DFT results

transition-state theory with Eckart tunneling on ωB97M-V//ωB97X-D3(BJ) run on the gas-phase protolysis Hf(OH)2Cl2 + H2O → Hf(OH)3Cl + HCl (remark: this method missed its lab check on rates) finished: common logarithm of the high-pressure limiting rate coefficient in cm³ molecule⁻¹ s⁻¹ at 100 °C = -16.3, common logarithm of the high-pressure limiting rate coefficient in cm³ molecule⁻¹ s⁻¹ at 200 °C = -15.7, common logarithm of the high-pressure limiting rate coefficient in cm³ molecule⁻¹ s⁻¹ at 300 °C = -15.2, common logarithm of the high-pressure limiting rate coefficient in cm³ molecule⁻¹ s⁻¹ at 400 °C = -14.8
rev-vdW-DF2 run on SiCl4 on the Si-terminated (112) surface of tetragonal MoSi2 bearing 1.8 C6H6 species per nm², slab area 1.65 × 10⁻¹⁴ cm² per cell (remark: this method missed its lab check on clean surfaces; the clean surface's cell may differ in width) finished: change in adsorption energy relative to the clean surface (positive = weaker binding) = -0.14 eV
r2SCAN run on non-crystalline In–Ga–Zn oxide with [In]:[Ga]:[Zn] = 3:2:1, H atom (of a hydroxyl; nearest O at 0.978 and 2.36 Å; its O has Ga at 1.98 Å (which has 4 O), In at 2.17 Å (6 O)) at interstitial H (charge -1; as a hydroxyl; nearest metals Ga at 2.4 Å, In at 2.5 Å, In at 2.8 Å, In at 3.0 Å and In at 3.6 Å) (remark: such values missed their lab check, which had only other elements; a learned potential made the glass; it may ionize in a larger cell; metals trap two of the electrons, and in HSE06 such forms are almost never as stable as charge +1) finished: ²H quadrupolar coupling constant (C_Q) = 0.263 MHz, EFG asymmetry parameter η = 0.08
PBE0-D3(BJ)/SMD//B3LYP-D4 with no outer waters run on the aqueous equilibrium [Cu(C2H3O2)2]⁻ + C2H3O2⁻ ⇌ [Cu(C2H3O2)3]²⁻, ligand, in any protonation state: acetate (remark: the same calculation in ωB97M-V/SMD missed its lab check; the method's mean absolute error on like measurements is 10.0 log units) finished: log10 of the stability constant at 25 °C = -5.8